compound & symmetry & system & theory & result & expt. \\
\hline
Ta2O5 & I4/mmm & - & PBE & formation energy from the elements -2.7 eV/atom & Ta2O5 (phase not stated): formation enthalpy -2050 kJ/mol (293 K) \\
TaTi3Si4 & Pmmm & ε_[100] = +3%, uniaxial & revPBE+SOC & theoretical bandgap energy 0.0 eV & - \\
ordered Mg0.6Zn0.4O & R-3m & ε_[0001] = +3%, uniaxial & PBE & a-axis length 3.013 Å; unit cell dimension c 38.21 Å; crystallographic density Dx 4.705 g/cm³; average distance from each atom to its closest neighbor 2.147 Å; d_min(Mg–first shell) 2.128 Å; longest center-to-vertex distance in the Mg coordination polyhedron 2.147 Å & - \\
PbZnS2 & P-6m2 & under 1 GPa & PW91 & theoretical minimum direct band gap 0.940 eV & - \\